Simulation summary

WPt2Ni (Pmmm) by DFT (r2SCAN) -> density of states within about 0.2 eV of the Fermi level 0.672 states/eV per atom, mean Fermi velocity 4.990 10⁵ m/s, Drude plasma energy (mean over directions) 6.080 eV, resistivity times mean free path, ρλ (mean over directions) 7.631 10⁻¹⁶ Ω m²
Pd2HgCu3 (P4/mmm) by hybrid DFT (HSE06) -> density of states within about 0.2 eV of the Fermi level 0.220 states/eV per atom
BaCuInSn2 (Imm2), lattice parameters set to BaPtInSn2 values by hybrid DFT (HSE06) -> density of states within about 0.2 eV of the Fermi level 0.261 states/eV per atom
Sc2VAlN (P4/mmm) by DFT (LDA) -> density of states within about 0.2 eV of the Fermi level 0.686 states/eV per atom, spin polarisation near the Fermi level -19.88 %, largest spin moment on one atom 0.341 μB
ordered Hf0.25Ti0.75 (P4/mmm) by hybrid DFT (HSE06) -> density of states within about 0.2 eV of the Fermi level 1.145 states/eV per atom, mean Fermi velocity 3.994 10⁵ m/s
TaAu2 (P63/mmc), on the lattice of TaRh2 by WC -> density of states within about 0.2 eV of the Fermi level 0.550 states/eV per atom
Zr2AgSi (P4/mmm), lattice parameters set to Zr2AgAl values by HISS -> density of states within about 0.2 eV of the Fermi level 0.698 states/eV per atom, mean Fermi velocity 4.040 10⁵ m/s
Ga5PN2Sb2 (R3m) by DFT (PBEsol) -> density of states within about 0.2 eV of the Fermi level 0.292 states/eV per atom
Heusler MnNi2Al by AM05 -> density of states within about 0.2 eV of the Fermi level 0.682 states/eV per atom, mean Fermi velocity 4.214 10⁵ m/s, spin polarisation near the Fermi level -32.20 %, largest spin moment on one atom 3.237 μB
Al3Ge (Pm-3m) by DFT (LDA) -> density of states within about 0.2 eV of the Fermi level 0.425 states/eV per atom
TaW4Ti (Cmm2) by hybrid DFT (HSE06) -> density of states within about 0.2 eV of the Fermi level 0.664 states/eV per atom
LaAuAlSi2 (I4mm) by BLYP -> density of states within about 0.2 eV of the Fermi level 0.294 states/eV per atom
BaPt2As (I-42d) by hybrid DFT (HSE06) (remark: doubtful) -> density of states within about 0.2 eV of the Fermi level 0.213 states/eV per atom
Mg2Y3Sc (P4/mmm), uniaxially strained by -1.5% along [100] by hybrid DFT (HSE06) -> density of states within about 0.2 eV of the Fermi level 0.924 states/eV per atom
W2GeP (P4mm) by PBEsol+SOC -> density of states within about 0.2 eV of the Fermi level 0.339 states/eV per atom, mean Fermi velocity 5.039 10⁵ m/s
Zn2Si (Immm) by HISS -> density of states within about 0.2 eV of the Fermi level 0.275 states/eV per atom, mean Fermi velocity 13.78 10⁵ m/s
Y4NO3 (Pm-3m) by WC -> density of states within about 0.2 eV of the Fermi level 0.286 states/eV per atom
BaMg4GeSi2 (P4/mmm) by DFT (PBEsol) -> density of states within about 0.2 eV of the Fermi level 0.187 states/eV per atom, shear modulus (Hill average) 42.80 GPa, Young's modulus (Hill average) 101.3 GPa, elastic constant C11 108.0 GPa, elastic constant C12 24.03 GPa, elastic constant C13 28.24 GPa
W3V (P4/mmm) by vdW-DF (remark: doubtful) -> density of states within about 0.2 eV of the Fermi level 0.416 states/eV per atom
CaLa2Mg (P4mm) by DFT (r2SCAN) -> density of states within about 0.2 eV of the Fermi level 1.171 states/eV per atom, mean Fermi velocity 2.981 10⁵ m/s, Drude plasma energy (mean over directions) 3.454 eV, Drude plasma energy (in the basal plane) 3.661 eV, Drude plasma energy (along c) 2.998 eV, resistivity times mean free path, ρλ (mean over directions) 15.78 10⁻¹⁶ Ω m²
BaCuSiGe2 (I4mm) by DFT (LDA) -> density of states within about 0.2 eV of the Fermi level 0.192 states/eV per atom
BaZr2As2 (I4/mmm) by DFT (PBEsol) -> density of states within about 0.2 eV of the Fermi level 0.856 states/eV per atom, shear modulus (Hill average) 30.61 GPa, Young's modulus (Hill average) 76.46 GPa, elastic constant C11 92.18 GPa, elastic constant C12 48.65 GPa, elastic constant C13 26.51 GPa
GeSn6C (P3m1), biaxial ε∥ = +2.4%, (0001) plane by HSE03 -> density of states within about 0.2 eV of the Fermi level 0.220 states/eV per atom, energy relative to the unstrained cell 10.24 meV/atom, mean in-plane stress, positive in tension 2.272 GPa
CrB-type NbB (Cmcm), biaxial ε∥ = +1.6%, (001) plane by DFT (r2SCAN) -> density of states within about 0.2 eV of the Fermi level 0.239 states/eV per atom, mean Fermi velocity 6.022 10⁵ m/s, energy relative to the unstrained cell 10.24 meV/atom, mean in-plane stress, positive in tension 8.678 GPa
HfZr2 (I4/mmm) by optB86b-vdW -> density of states within about 0.2 eV of the Fermi level 1.466 states/eV per atom, mean Fermi velocity 3.894 10⁵ m/s
Cr2Mn3Al (P4/mmm), +3% biaxial strain in the (001) plane, other dimensions held by MS-B86bl -> density of states within about 0.2 eV of the Fermi level 0.450 states/eV per atom, energy relative to the unstrained cell 30.26 meV/atom, mean in-plane stress, positive in tension 13.98 GPa
HfTaAl2 (Cmmm) by DFT (PBEsol) -> density of states within about 0.2 eV of the Fermi level 0.556 states/eV per atom, mean Fermi velocity 5.059 10⁵ m/s, shear modulus (Hill average) 70.07 GPa, Young's modulus (Hill average) 180.1 GPa, Drude plasma energy (mean over directions) 5.642 eV, resistivity times mean free path, ρλ (mean over directions) 9.802 10⁻¹⁶ Ω m²
Hf4AsGaN2 (P-6m2), lattice parameters set to Hf4AuGaN2 values by r2SCAN+SOC -> density of states within about 0.2 eV of the Fermi level 0.342 states/eV per atom
CoNiGa2 (P4/mmm) by r2SCAN+SOC -> density of states within about 0.2 eV of the Fermi level 0.273 states/eV per atom, largest spin moment on one atom 1.073 μB, largest orbital moment on one atom, in size 0.040 μB
Ti2TaSb (P4/mmm) by TPSS -> density of states within about 0.2 eV of the Fermi level 0.713 states/eV per atom, mean Fermi velocity 3.435 10⁵ m/s
Ti2Rh (I4/mmm), (100)-plane biaxial strain: +1%, cell clamped out of plane by DFT (LDA) -> density of states within about 0.2 eV of the Fermi level 0.535 states/eV per atom, mean Fermi velocity 3.753 10⁵ m/s
In3GaP2Sb2 (R3m), biaxial ε∥ = +2.4%, (0001) plane by AM05 -> density of states within about 0.2 eV of the Fermi level 0.042 states/eV per atom